Calculations on a surface N atom (bonded to 4 Al; 2.7 Å below the surface's top heavy atom; one of 6 alike) of AlN(10-10), with one NH2 on each top Al and one H on each top N with r2SCAN+rVV10 yield a shortest N–Al bond of 1.88 angstrom and a maximum bond distance r$_{max}$(N–Al) of 1.90 angstrom.